compound, symmetry, case, theory, remark, result
AgCu5, "P4/mmm, #123", "neutral Cu_Ag defect, cell size N_atoms = 54", DFT (r2SCAN), -, DOS within ~0.4 eV of E_F 0.282 states/eV per atom
Ba3Hg10In, "C2/m, #12", "neutral V_Ba defect (18-fold site), cell size N_atoms = 28", DFT (PBEsol), -, DOS within ~0.4 eV of E_F 0.484 states/eV per atom
Sc8Ta, I4/mmm, -, DFT (r2SCAN), -, DOS within ~0.4 eV of E_F 1.406 states/eV per atom
Ti5Mo5Ge3Si3, "Cm, #8", "Hf_Ti defect (next to 2 Ge, 2 Mo, 3 Si and 4 Ti), 1 in every 10 substituted", hybrid DFT (HSE06), -, DOS within ~0.4 eV of E_F 0.398 states/eV per atom
Rb2LiVF6, "Fm-3m, #225", "Co_V defect, 1 in every 4 substituted", DFT (LDA), "doubtful: the average over energy may be far from the value at the Fermi level itself, and can even change the other way", DOS within ~0.4 eV of E_F 0.420 states/eV per atom; spin polarisation near the Fermi level 49.69 %
Ta2Pt9Al, P4/mmm, "neutral Ta vacancy, 24-atom cell", DFT (PBEsol), -, DOS within ~0.4 eV of E_F 0.452 states/eV per atom
AlCoNiAg, "Pmmm, #47", -, HSE03, doubtful: it relaxed to a cell whose proportions differ from the given one's by over 8%, DOS within ~0.4 eV of E_F 0.340 states/eV per atom; spin polarisation near the Fermi level -5.96 %; highest spin moment of any atom 1.962 μB
ordered W0.5Mo0.5, "R3, #146", -, hybrid DFT (HSE06), -, DOS within ~0.4 eV of E_F 0.348 states/eV per atom